Calculated properties

| crystal | system | theory | remark | energy of the initial state relative to the neutral site alone and a free H atom [eV] |
|---|---|---|---|---|
| V_O near the a-SiO₂/a-InGaZnO₄ interface, model 2 | 5.4 Å into the amorphous SiO2 from interface 1, total charge 0, reaction: Si-Si + a free H atom → Si• + H-Si, or a bridge of H | RPBE | one path at one site in one model; the start was held apart, and is no minimum; not checked against measurements | 0.38 |